Computed values

Within DFT-HSE06, a vacant O site near the interface of orthorhombic-phase Hf0.5Zr0.5O2(100) on amorphous Al2O3 (0.1 Å into the orthorhombic Hf0.5Zr0.5O2 from interface 2, at a site bonded to 1 Al + 1 Hf + 1 Zr) (remark: one site in one model; a metastable level; this method missed its lab check) is found to have a Fermi energy, from the orthorhombic Hf0.5Zr0.5O2 VBM, at which charge states +2 and +1 are equally stable of 4.63 eV, a (+2/+1) transition level below the conduction band minimum of orthorhombic Hf0.5Zr0.5O2 of 0.94 eV, an E_t − E_v (+2/+1), a-Al2O3 of 4.15 eV, a trap level (+2/+1) below E_C of a-Al2O3 of 1.28 eV, a Fermi energy, from the orthorhombic Hf0.5Zr0.5O2 VBM, at which charge states +1 and 0 are equally stable of 3.96 eV and a (+1/0) transition level below the conduction band minimum of orthorhombic Hf0.5Zr0.5O2 of 1.61 eV. an O vacancy with added H near the interface of orthorhombic Hf0.5Zr0.5O2(100) on amorphous SiO2 (1.8 Å into the orthorhombic Hf0.5Zr0.5O2 from interface 1) was studied in TASK (remark: one site in one model; a metastable level in HSE06; the passivant doesn't stay bonded at the defect; a nearby site is lower; a lower state of another sort isn't counted; includes a wider rearrangement of the stack; its depth differs with its charge; the same calculation in HSE06 missed its lab check), where its Fermi energy, from the orthorhombic Hf0.5Zr0.5O2 VBM, at which charge states +3 and +2 are equally stable equals 4.05 eV.